With r2SCAN, we obtain for Ti2TaMoC3 (P-1) a mean nearest-neighbour (NN) distance of molybdenum for a coordination number of 5 of 2.173 Å.
Calculations on HfTiS2Se2 (P2/m) with rVV10 yield a K0 of 38 GPa.
Calculations on a MoFe4(110) slab (I4/m) (13.5 Å film) with PBEsol+DMFT yield a largest screened d-shell local moment in the paramagnetic phase of 2.296 μB and a highest instantaneous on-site magnetic moment of the d electrons of 2.625 μB.
Calculations on indium on the gallium site (site 3 of 7) in Ga7AlTe2Se6 (P3m1) (1 in 28) with rVV10 yield a substitution energy of 0.2 eV.
With HSE06, we obtain for a Sr5AgZn4(110) slab (P4/mmm) (5.4 Å film) an electron work function of 2.6 eV.
Calculations on the (110) face of germanium ditelluride (GeTe2) (I-42d) (6.2 Å film) with PBEsol yield an electron work function of 4.6 eV.
Calculations on a (100) film of FeSb2O6 (about 9 Å thick, with S for the outermost O) with PBEsol yield an EA of 5.6 eV.
With r2SCAN, we obtain for a MgCdTe2(110) slab (Pmc21) (15.8 Å film) an EA of 3.6 eV.
Calculations on Te substituting for P in B2NP (Pmc21) (1 in 16) with LDA (remark: doubtful: it includes the strain energy of another functional's geometry) yield a substitution energy of 5.8 eV.
Calculations on copper on the silver site in Ca2AgGa3Ge4 (P-4m2) (16.7% Cu) with r2SCAN (remark: doubtful: the cells may differ in a second way, such as a distortion that only some of them made, so their differences needn't come from the stated change) yield a density of states N(E) averaged over approximately EF ± 0.4 eV of 0.239 states/eV per atom.
Calculations on a VGa2Al8(001) slab (P-1) (20.8 Å film) with HSE06 (remark: doubtful: it includes the strain energy of another functional's geometry) yield a γ_surf of 1.0 J/m2.
Calculations on silicon on the gallium site (7-fold site) in Y3Cu2Ga7 (C2/m) (1 in 21) with HSE06 (remark: doubtful: it includes the strain energy of another functional's geometry) yield a substitution energy of 0.3 eV.
Calculations on SrRh2Ga2 (P4/nmm) with r²SCAN+SOC yield a formation energy from the elements of -0.7 eV atom⁻¹.
Calculations on Ga2AlNP2 (I-4m2) with r²SCAN+D3(BJ) yield an electron effective mass m* of 0.21 m₀.
With r2SCAN, we obtain for Ru substituting for Pd in PdAl (P213) (1 in 16) a density of states N(E) averaged over approximately EF ± 0.4 eV of 0.333 states/eV per atom.
With HSE06, we obtain for a δ-Al3Ni2(11-20) slab (6.0 Å film) a calculated electronic band gap of 0.0 eV.
With PBEsol, we obtain for a neutral O vacancy in YMn7O12 (Im-3) (40-atom cell, from the pure elements) (remark: not the ground state) a defect formation enthalpy ΔHf of 4.0 eV.
With r²SCAN-L, we obtain for TaWMo2 (P4/mmm) a density of states N(E) averaged over approximately EF ± 0.4 eV of 0.479 states/eV per atom.
With r²SCAN+D3(BJ), we obtain for CaLa2As2 (P4/mbm) an average volume per atom of 27 Å3/atom.
With PBEsol, we obtain for the (010) surface of Cd3Zn2S3Te2 (Cm) (8.3 Å film) a calculated electronic band gap of 1.7 eV.
Calculations on a neutral Ge vacancy (site 3 of 12) in Sn3Ge12Si (Pm) (32-atom cell, from the pure elements) with MACE-MPA-0 (machine-learned potential) yield a defect formation enthalpy ΔHf of 0.9 eV.
Calculations on MgNb2Rh3 (P4/mmm) with PET-OMAD-S (machine-learned potential) yield a modulus of rigidity (Hill average) of 62.64 GPa, a VRH-averaged elastic modulus E of 167.1 GPa, a C11 of 261.4 GPa, a C12 of 105.2 GPa, a C13 of 140.7 GPa and a C33 of 215.4 GPa.
Calculations on the (110) surface of HfZrAg (I4mm) (6.8 Å film) with PET-OMat-S (machine-learned potential) yield a γ_surf of 1.7 J/m2.
With PET-OMat-S (machine-learned potential), we obtain for gold on the cadmium site in chalcopyrite cadmium silicon diphosphide (1 in 10) a substitution energy of 0.5 eV.
Calculations on an In3Ga2Sn2(100) slab (C2/m) (5.1 Å film) with r²SCAN+SOC yield an electron work function of 4.2 eV.
With PBEsol, we obtain for bismuth on the calcium site (site 3 of 3) in calcium metagermanate wollastonite (1 in 6) a substitution energy of 6.2 eV.
With BEEF-vdW, we obtain for a neutral Nb vacancy in NbRu2Fe (P4/mmm) (32-atom cell) a density of states N(E) averaged over approximately EF ± 0.4 eV of 0.791 states/eV per atom, a spin polarization ratio near the Fermi energy of -10.69 %, a net spin magnetization integrated over the cell of 34.42 μB and a largest local spin magnetic moment μ_spin of 3.152 μB.
With PET-MAD-S 1.6 (machine-learned potential), we obtain for cadmium on the silver site in IrAgCu6 (P4/mmm) (1 in 4) a substitution energy of 0.0 eV.
Calculations on platinum on the silver site in LaYAg2 (Fm-3m) (1 in 16) with HSE06 yield a substitution energy of -2.1 eV.
With PBEsol, we obtain for a GdLa2O3(10-10) slab (P-3m1) (12.2 Å film) a ⟨dNN⟩ of 2.380 Å, a vertical distance between the film's topmost and bottommost nuclei of 11.02 Å and a shortest nearest-neighbor distance of 2.179 Å.
Calculations on calcium on the barium site (14-fold site) in Ba5SnGe2 (Fmmm) (1 in 20) with r2SCAN yield a cell parameter a of 12.25 Å, a b of 12.25 Å, a cell length c of 16.93 Å, an average nearest-neighbor distance at the 14-coordinate dopant site of 3.811 Å and a per-atom volume change ΔV/V0 of -1.250 %.
Calculations on Ta4N5 (I4/m) with mBEEF yield a density of states N(E) averaged over approximately EF ± 0.4 eV of 0.181 states/eV per atom.